Task: estimate the DFT (PBE) result for the (0001) surface of ordered Sn0.5Ge0.5 [#166] (H-capped slab of thickness 7.1 Å) (remark: doubtful: it includes the strain energy of another functional's geometry).
Answer: γ (relative to bulk and molecular H2) 0.342 J/m^2

Task: estimate the r2SCAN+rVV10 result for the (010) surface of Ga5AsSb4 [Cm] (8.5 Å film).
Answer: theoretical lowest direct band-gap energy E_dir 1.079 eV
In experiments on bulk GaAs0.2Sb0.8 (alloy, F-43m), the band gap is 0.68 eV (polycrystal, 300 K, optical).

Task: estimate the DFT (PBEsol) result for Sn substituting for Hf in rock-salt HfN [Fm-3m] (25% Sn).
Answer: unit-cell edge length a 4.577 Å, average distance from the dopant site to its 6 nearest neighbors 2.289 Å and atomic volume change ΔΩ/Ω0 5.933 %

Q: What does PET-OMat-S (machine-learned potential) give for the (101) surface of KFe2As2 [#139] (3.6 Å thick layer)?
A: The surface energy σ is 0.78 J/m^2.

Task: estimate the GFN1-xTB (tight binding) result for Ge3C [#115].
Answer: V/N 18.3 Å3/atom

Task: estimate the PBE+D3(BJ) result for the (010) surface of Ba2AlSb [#38] (10.5 Å thick layer).
Answer: DOS within ~0.2 eV of EF 0.879 states/eV per atom

Task: estimate the WC result for the (11-20) surface of In2PSb [P3m1] (4.4 Å film).
Answer: ionization potential 5.17 eV

Q: What does DFT (PBE) give for Al3GaSb2As2 [#42]?
A: The theoretical largest gap near EF is 0.492 eV and the theoretical HOMO-LUMO gap is 0.492 eV.